DFT results

With LAK ΔSCF on r²SCAN geometries, we obtain for an In atom (with a share of the trapped electrons; neighbours O at 2.10, 2.17 and 2.23 Å; nearest metal Zn at 2.71 Å; 3.84 Å from the defect) at interstitial H (charge -1; as a hydroxyl; nearest metals Zn at 2.4 Å, Zn at 2.4 Å, Zn at 2.5 Å, In at 2.5 Å and In at 3.1 Å) in amorphous ternary oxide containing indium and zinc in a mole ratio of 5 to 1 (remark: not checked against measurements; a learned potential made the glass; metals trap two of the electrons, and in HSE06 such forms are almost never as stable as charge +1; includes a lasting rearrangement of the glass; without the cell's charged background, about 0.2 eV higher per unit of positive charge) an In 3d core-level binding energy shift relative to the In average in the defect-free film of -0.08 eV.
With HSE06 ΔSCF on r²SCAN geometries, we obtain for an In atom (with a share of the trapped electrons; neighbours O at 2.09, 2.12 and 2.16 Å; nearest metal Zn at 3.31 Å; 3.99 Å from the defect) at interstitial H (charge -1; as a hydroxyl; nearest metals Zn at 2.1 Å, Zn at 2.4 Å, In at 2.7 Å, In at 2.8 Å and In at 2.9 Å) in amorphous ternary oxide containing indium and zinc in a mole ratio of 2 to 1 (remark: not checked against measurements; a learned potential made the glass; it may ionize in a larger cell; metals trap two of the electrons, and in HSE06 such forms are almost never as stable as charge +1; without the cell's charged background, about 0.2 eV higher per unit of positive charge) an In 3d core-level binding energy shift relative to the In average in the defect-free film of -1.25 eV.
Calculations on an In atom (with a share of the trapped electrons; neighbours O at 2.11, 2.16, 2.19 and 2.44 Å; nearest metal Ga at 2.57 Å; 1.87 Å from the defect) at an O vacancy with one H 2.4 Å away (charge -1; as H on metal; the missing O was bonded to 1 In and 2 Ga; the metals nearest to the vacant site are Ga at 1.3 Å, In at 1.9 Å, Ga at 2.2 Å, Ga at 3.6 Å and In at 3.6 Å) in amorphous ternary oxide containing indium and gallium in a mole ratio of 1 to 1 with LAK ΔSCF on r²SCAN geometries (remark: not checked against measurements; a learned potential made the glass; metals trap two of the electrons, and in HSE06 such forms are almost never as stable as charge +1; without the cell's charged background, about 0.2 eV higher per unit of positive charge) yield an In 3d core-level binding energy shift relative to the In average in the defect-free film of -0.50 eV.
With HSE06 ΔSCF on r²SCAN geometries, we obtain for the Se(P)–H(i) center in InP (charge 0, atom: In with 1 H at 1.90 Å, 3 P at 2.54 Å and 1 Se at 3.13 Å, 1.9 Å from the defect) (remark: such values missed their lab check, which had only other elements; one k-point can split like atoms by about 0.3 eV) a ΔE_B(In 3d) relative to the perfect crystal of -0.31 eV.